reaction Mo(CH2CHCH2)Cp(CO)2* → MoCp(CO)2* + CH2CHCH2* on Mo(110) precovered with 1.7 CH2CHCH2 per nm², 1.75 nm² surface supercell by RPBE//rev-vdW-DF2 → energy of the activated complex relative to the reactant in the gas phase -1.67 eV